Compound	System	Theory	Remark	Initial-state O 1s core-level binding energy shift relative to the O average in the defect-free film [eV]	O 1s binding energy shift without final-state effects, relative to the same atom in the absence of the defect [eV]
InGaZnO4 in a low-density amorphous state at 5.24 g/cm³	O atom (bonded to 1 Ga and 2 Zn; 2.95 Å from the defect) at an O vacancy (charge +2; the missing O was bonded to 1 In, 1 Ga and 1 Zn; nearest metals Zn at 2.2 Å, Ga at 3.0 Å, Zn at 3.4 Å, In at 3.4 Å and Zn at 3.4 Å)	r2SCAN	not checked against measurements; a learned potential made the glass; the structure isn't a minimum in HSE06; includes a lasting rearrangement of the glass; without the cell's charged background, about 0.2 eV higher per unit of positive charge; with the core hole its sign may differ	-0.23	0.15